Simulation summary

Q: What does r2SCAN+rVV10 give for dicobalt hexacarbonyl tert-butylacetylene adsorbed on bare Si(100), with buckled dimers (p(2×2)) (associative (non-dissociative) adsorption at 0.42 nm⁻²) (remark: partly dissociated, with a bond stretched by over 18%)?
A: The largest adsorption-induced change in Co-Co bond length is 0.186 Å and the largest adsorption-induced change in C-C bond length is 0.060 Å.